Compound; Space group; Theory; Remark; Mixing enthalpy with respect to I4/mcm Mn2B and I4/mcm Mn2C [meV atom⁻¹]
Mn4BC; I422, #97; DFT-r2SCAN; doubtful: the cell and its end members may not have kept one structure; 93.79
Mn8BC3; P422, #89; DFT (LDA); doubtful: it includes the strain energy of another functional's geometry; -148.8